crystal & space group & case & functional & remark & result & experimental value \\
\hline
Y5Ni2Te & Fmmm & I substituting for Te, 1 in 4 & HSE06 hybrid DFT & - & substitution energy 1.44 eV & - \\
Sr3Ta2O7 & No. 139 & neutral O monovacancy (site 3 of 3), 24-atom cell, from the pure elements & HSE06 hybrid DFT & doubtful: it includes the strain energy of another functional's geometry & formation energy 5.92 eV & - \\
Mg3Nb6O11 & P-3m1 & Si substituting for O (next to 1 Mg and 3 Nb), 1 in 22 & HSE06 hybrid DFT & doubtful: it includes the strain energy of another functional's geometry & substitution energy 8.38 eV & - \\
2H-copper gallium oxide & No. 194 & Ti-for-Ga substitution, 1 in 8 & HSE06 hybrid DFT & doubtful & calculated widest gap near the Fermi level 1.385 eV & undoped CuGaO2 (phase not stated): optical gap 3.6 eV (direct absorption edge, at F and L points) \\
half-Heusler TiIrAs & No. 216 & - & GGA-PBEsol & - & bulk modulus 187 GPa & - \\
GaB2P3 & Cm & Sn substituting for P (site 2 of 6), 1 in 12 & r²SCAN+D3(BJ) & - & substitution energy 2.45 eV & - \\
ivsite (Na3HS2O8) & - & - & DD-RSH-CAM & - & calculated widest gap near the Fermi level 10.84 eV; calculated gap between filled and empty levels 10.84 eV & - \\
Sc5Ru4Rh & No. 123 & (110) slab, 4.5 Å film & HSE06 hybrid DFT & - & work function 3.46 eV & - \\